First-principles data

Crystal	Symmetry	System	Functional	Remark	Result
Al$_6$PAs$_3$Sb$_2$	P-4m2	-	PET-OMat-S (machine-learned potential)	-	c$_{44}$ 44.64 GPa; ν$_{VRH}$ 0.262; Vickers hardness predicted by an empirical model 5.280 GPa; longitudinal sound velocity v$_l$ (polycrystalline) 5.456 km/s; v$_t$ (polycrystal) 3.100 km/s; elastic Debye temperature θ$_D$ 350.2 K
LaCoH$_6$	R-3m	-1.5% biaxial strain in the (0001) plane	HSE06	-	theoretical minimum direct band gap 3.420 eV
Ga$_2$AlP$_3$	Cmc2$_1$	-	r²SCAN	-	average high-frequency dielectric constant 8.580; isotropically averaged refractive index n(λ → ∞) 2.929
Pd$_3$WSe$_5$	R3	-	r²SCAN	without LO-TO splitting	highest optical phonon frequency at Γ 248 cm⁻¹